## MnAu6Zn (Pcca)
r²SCAN results
remark: the magnetic order is undecided
maximum atomic magnetic moment μ_max: 4.33 Bohr magnetons
magnetisation μ_0M: 0.39 T
absolute value of the spin polarization at E_F: 7 %
energy of the lowest non-ferromagnetic order relative to the ferromagnetic state: 1 meV per magnetic atom

## VSb2 (#140)
r²SCAN results
maximum atomic magnetic moment μ_max: 2.14 Bohr magnetons
magnetisation μ_0M: 0.00 T
absolute value of the spin polarization at E_F: 0.00 %
energy of the lowest non-ferromagnetic order relative to the ferromagnetic state: -68 meV per magnetic atom

## RuBiSrO6 (#149)
HSE results
maximum atomic magnetic moment μ_max: 1.59 Bohr magnetons
magnetisation μ_0M: 0.00 T
energy of the lowest non-ferromagnetic order relative to the ferromagnetic state: -31 meV per magnetic atom

## IrBa3O5 (#71)
r²SCAN results
maximum atomic magnetic moment μ_max: 0.31 Bohr magnetons
magnetisation μ_0M: 0.00 T
energy of the lowest non-ferromagnetic order relative to the ferromagnetic state: -26 meV per magnetic atom